Calculations on MgZrNi2 (Fm-3m) with HSE06 yield a lowest optical phonon at the zone centre (negative if imaginary) of 107.0 cm⁻¹.
With PBEsol, we obtain for In4 N5 Y1 (I-4m2, tetragonal) a lowest optical phonon at the zone centre (negative if imaginary) of 68.37 cm⁻¹.
Calculations on Al2 C1 N1 O1 Sc1 (R-3m, rhombohedral) with SevenNet-l3i5+D3(BJ) (machine-learned potential) yield a lowest optical phonon at the zone centre (negative if imaginary) of 107.3 cm⁻¹.
With HSE06, we obtain for Cl5 Cs2 K1 O1 Zr1 (I4mm, tetragonal) a lowest optical phonon at the zone centre (negative if imaginary) of -38.18 cm⁻¹.
Calculations on Ag6 F8 Sr1 (R-3, rhombohedral) with r2SCAN (remark: doubtful: it relaxed to a cell whose proportions differ from the given one's by over 8%) yield a lowest optical phonon at the zone centre (negative if imaginary) of 30.83 cm⁻¹, a mean electronic relative permittivity of 3.393 and a long-wavelength refractive index (mean over directions) of 1.842.
Calculations on HfZrO4 (P-4m2) with PBEsol yield a lowest optical phonon at the zone centre (negative if imaginary) of 98.33 cm⁻¹, a mean lattice thermal conductivity at 300 K of 4.115 W/(m K), a lattice thermal conductivity across the c axis at 300 K of 4.488 W/(m K), a lattice thermal conductivity along the c axis at 300 K of 3.371 W/(m K) and a mean lattice thermal conductivity at 300 K with a single isotope of each element of 4.121 W/(m K).
With HISS, we obtain for Cu2In (Cmcm) (at 2 GPa) a lowest optical phonon at the zone centre (negative if imaginary) of 48.53 cm⁻¹.
Calculations on Ge3 Pt2 Se1 Te4 (Imm2, orthorhombic) with PBEsol yield a lowest optical phonon at the zone centre (negative if imaginary) of 42.69 cm⁻¹.
With r2SCAN, we obtain for Mg2 Pb3 S5 (R-3m, rhombohedral) a lowest optical phonon at the zone centre (negative if imaginary) of 37.06 cm⁻¹.
With PBEsol, we obtain for B2 N1 P1 (P-4m2, tetragonal) a lowest optical phonon at the zone centre (negative if imaginary) of 401.4 cm⁻¹, a mean lattice thermal conductivity at 300 K of 124.2 W/(m K), a lattice thermal conductivity across the c axis at 300 K of 124.6 W/(m K), a lattice thermal conductivity along the c axis at 300 K of 123.5 W/(m K) and a mean lattice thermal conductivity at 300 K with a single isotope of each element of 131.8 W/(m K).
With PET-OMat-S+D3(BJ) (machine-learned potential), we obtain for Ge2 Mg2 P3 Sb1 (C2, monoclinic) a lowest optical phonon at the zone centre (negative if imaginary) of 72.18 cm⁻¹.
Calculations on Fr2RhF5 (P4/mmm) (-2% biaxial strain in the (001) plane) with PBEsol yield a lowest optical phonon at the zone centre (negative if imaginary) of -67.21 cm⁻¹.
With r2SCAN, we obtain for H2 O2 Sc1 Y1 (P-4m2, tetragonal) a lowest optical phonon at the zone centre (negative if imaginary) of 120.9 cm⁻¹, a mean electronic relative permittivity of 4.912, a long-wavelength refractive index (mean over directions) of 2.216 and a birefringence (extraordinary less ordinary index) of -0.008.
Calculations on ZrRuS (F-43m) with PBEsol yield a lowest optical phonon at the zone centre (negative if imaginary) of 216.3 cm⁻¹.
Calculations on Hf2Cr3Mn (R-3m) (+3.6% uniaxial strain along [11-20], other dimensions held) with PBEsol yield a lowest optical phonon at the zone centre (negative if imaginary) of 147.1 cm⁻¹.
With PBEsol, we obtain for Ga5 Pt1 Sc3 (P-62m, hexagonal) a lowest optical phonon at the zone centre (negative if imaginary) of 96.85 cm⁻¹, a resistivity from phonons at 300 K (in the basal plane) of 32.06 μΩ cm, a resistivity from phonons at 300 K (along c) of 19.46 μΩ cm, an electron-phonon coupling constant λ of 0.159 and an electrons' mean free path at 300 K of 12.30 nm.